First-principles data

crystal, system, method, remark, result
reaction Ru(CH2CHCHCH)(PhEt)* → Ru(PhEt)* + CH2CHCHCH* on Ru(10-15), PhEt: ethylbenzene, RPBE//rev-vdW-DF2, -, "forward barrier E_a,fwd, referenced to the adsorbed reactant 0.37 eV"
"NH₂/NH-terminated amorphous Si₃N₄ (4.3 NH₂/nm², 4.3 NH/nm²)", "reaction [C5H7O2]* + WF6 → F* + [C5H7O2]WF5 at a full inhibitor layer of acetylacetone (enol) (bound by Hacac + NH2* → C5H7O2* + NH3; 3.4 per nm²), less one molecule per cell,, 1.16 nm² surface unit cell, gas-phase pressure of 10 Pa", transition-state theory on r2SCAN+rVV10, "not checked against measurements; from a constrained structure, not a true saddle; its edge-sharing tetrahedra may be unusually reactive; one patch of a glass that a learned potential made; the slab has a lower form; with estimated vibrations", log10 of the pre-exponential factor for the reaction from the adsorbed state in s⁻¹ at 400 °C 12.7; log10 of the rate constant from the adsorbed state in s⁻¹ at 400 °C -5.4
"Cl-terminated Si(100)-(2×1), one Cl per dimer atom", "etch step (*Si)2(*SiCl)SiCl → the surface without it + SiCl2(g) (SiCl2 leaving, with its neighbour's Cl), in-plane supercell area: 1.18 nm2", r2SCAN+rVV10, not checked against measurements; for the first to leave a perfect terrace, "ΔE to the adsorbed final state, prior to desorption 5.00 eV"
the gas-phase dissociative electron attachment e⁻ + IrCp(N2) → IrCp⁻ + N2, -, PBE0-D3(BJ)//ωB97X-D3(BJ), not checked against measurements, "E_th (thermochemical, 0 K) 0.58 eV"